CuSiS<sub>3</sub> (space group #51) | TM (remark: doubtful: it includes the strain energy of another functional's geometry) | ΔE<sub>f</sub> -0.39 eV/atom
InScY (space group #129) | PET-OMAD-S (machine-learned potential) | ΔE<sub>f</sub> -0.38 eV/atom
Ba3SrTa2S9 (space group P-3m1) | vdW-DF | ΔE<sub>f</sub> -1.93 eV/atom
BiScBa<sub>2</sub>O<sub>6</sub> (space group #148) | MACE-MPA-0 (machine-learned potential) | ΔE<sub>f</sub> -2.56 eV/atom
B20 cobalt monogermanide | RPA@r2SCAN | ΔE<sub>f</sub> -0.09 eV/atom
Al<sub>2</sub>CuAsS<sub>2</sub> (space group #119) | r²SCAN | ΔE<sub>f</sub> -0.83 eV/atom
AlPt<sub>6</sub>Mg (space group #123) | LDA | ΔE<sub>f</sub> -0.66 eV/atom
Al<sub>4</sub>NAs<sub>2</sub>Bi (space group #82) | PET-OMAD-S (machine-learned potential) | ΔE<sub>f</sub> -0.36 eV/atom
TlNiCoMn (space group #216) | PET-OMat-S (machine-learned potential) | ΔE<sub>f</sub> 0.23 eV/atom
CuHf<sub>4</sub>Sc (space group #123) | rVV10 | ΔE<sub>f</sub> -0.04 eV/atom
TiCo3Zn2 (space group P4/mmm) | LDA (remark: doubtful: it includes the strain energy of another functional's geometry) | ΔE<sub>f</sub> -0.30 eV/atom
AgCu (space group P63/mmc) | BEEF-vdW | ΔE<sub>f</sub> 0.32 eV/atom
TaSi (space group I41/amd) | MS2 (remark: doubtful: it includes the strain energy of another functional's geometry) | ΔE<sub>f</sub> -0.08 eV/atom
In<sub>4</sub>PAs<sub>2</sub>Sb (space group #25) | PET-MAD-S 1.6 (machine-learned potential) | ΔE<sub>f</sub> -0.32 eV/atom
Zn4SSe2Te (space group Amm2) | PBEsol | ΔE<sub>f</sub> -0.60 eV/atom
Al<sub>5</sub>P<sub>4</sub>Sb (space group #160) | PET-MAD-S 1.6 (machine-learned potential) | ΔE<sub>f</sub> -0.59 eV/atom
W<sub>3</sub>NbS<sub>8</sub> (space group #12) | r2SCAN+D3(BJ) | ΔE<sub>f</sub> -0.83 eV/atom
HfLi<sub>2</sub>Sr<sub>2</sub>Se<sub>5</sub> (space group #12) | PBEsol | ΔE<sub>f</sub> -1.59 eV/atom
GaNi<sub>4</sub>Sc (space group #65) | PBEsol | ΔE<sub>f</sub> -0.47 eV/atom
Zr2Cd (space group P63/mmc) | r²SCAN | ΔE<sub>f</sub> -0.03 eV/atom
MoTiN<sub>2</sub> (space group #141) | SevenNet-l3i5 (machine-learned potential) | ΔE<sub>f</sub> -0.94 eV/atom
NaK<sub>3</sub>Rb<sub>2</sub>O<sub>2</sub>Te (space group #25) | SevenNet-0 (machine-learned potential) | ΔE<sub>f</sub> -1.07 eV/atom
HfSr<sub>2</sub>S<sub>4</sub> (space group #55) | AM05 (remark: doubtful: it includes the strain energy of another functional's geometry) | ΔE<sub>f</sub> -1.83 eV/atom
In<sub>4</sub>NP<sub>2</sub>As (space group #115) | PBEsol | ΔE<sub>f</sub> -0.04 eV/atom
Cu<sub>6</sub>TaTi<sub>2</sub> (space group #191) | mBEEF | ΔE<sub>f</sub> -0.09 eV/atom
PtHfS<sub>2</sub>Se<sub>2</sub> (space group #156) | LDA | ΔE<sub>f</sub> -0.98 eV/atom
Zn<sub>3</sub>CdS<sub>4</sub> (space group #215) | PBEsol | ΔE<sub>f</sub> -0.77 eV/atom
GaAl<sub>3</sub>Ba<sub>2</sub>O<sub>8</sub> (space group #1) | rev-vdW-DF2 (remark: doubtful: it includes the strain energy of another functional's geometry) | ΔE<sub>f</sub> -3.05 eV/atom
beta-zinc pyrophosphate (space group #12) | r²SCAN | ΔE<sub>f</sub> -2.18 eV/atom [experimental value: Zn2P2O7 (C2/c): formation enthalpy -600 kcal/mol, or -2.365 eV/atom (single crystal, 298.15 K)]
TiHfBS (space group #164) | HSE06 (remark: doubtful: it includes the strain energy of another functional's geometry) | ΔE<sub>f</sub> -1.24 eV/atom
YGaO3 (space group Pcca) | r2SCAN+D3(BJ)-ATM | ΔE<sub>f</sub> -2.97 eV/atom
Zn<sub>5</sub>CdS<sub>5</sub>Se (space group #156) | PBEsol | ΔE<sub>f</sub> -0.75 eV/atom